Simulation summary

Q: What does r2SCAN give for an In atom (neighbours O at 2.09, 2.17, 2.19, 2.34, 2.36 and 2.40 Å; nearest metal Ga at 3.00 Å; 5.04 Å from the defect) at an O vacancy holding one H (charge 0; as H on metal; the missing O was bonded to 2 In and 1 Zn; nearest metals In at 2.1 Å, Zn at 2.2 Å, In at 2.4 Å, Ga at 3.1 Å and Ga at 3.8 Å) in low-density amorphous InGaZnO<sub>4</sub> (4.75 g/cm³) (remark: not checked against measurements; a learned potential made the glass; it may ionize in a larger cell; this method's Ga and In couplings were 30 to 70% too small in two measured radicals; the isotropic part lacks core polarization; this form is never the stable one in HSE06)?
A: The a<sub>iso</sub>(¹¹⁵In) is 389 MHz, the ¹¹⁵In hyperfine coupling tensor principal component (smallest in magnitude) is 382 MHz, the ¹¹⁵In hyperfine coupling tensor principal component (intermediate in magnitude) is 383 MHz and the ¹¹⁵In hyperfine interaction along the principal axis of strongest coupling is 402 MHz.

Q: What does HSE06 on r²SCAN geometries give for an In atom (neighbours O at 2.06, 2.14, 2.14 and 2.27 Å; H at 1.81 Å; nearest metal Zn at 3.00 Å; 1.81 Å from the defect) at an O vacancy holding one H (charge 0; as H on metal; the missing O was bonded to 3 In; nearest metals In at 2.1 Å, In at 2.2 Å, In at 2.8 Å, In at 3.5 Å and Zn at 3.6 Å) in amorphous ternary oxide containing indium and zinc in a mole ratio of 1 to 5 (remark: not checked against measurements; a learned potential made the glass; it may ionize in a larger cell; this method's Ga and In couplings were 30 to 70% too small in two measured radicals; the isotropic part lacks core polarization; this form is never the stable one in HSE06)?
A: The a<sub>iso</sub>(¹¹⁵In) is -31.4 MHz, the ¹¹⁵In hyperfine coupling tensor principal component (smallest in magnitude) is -19.4 MHz, the ¹¹⁵In hyperfine coupling tensor principal component (intermediate in magnitude) is -36.6 MHz and the ¹¹⁵In hyperfine interaction along the principal axis of strongest coupling is -38.2 MHz.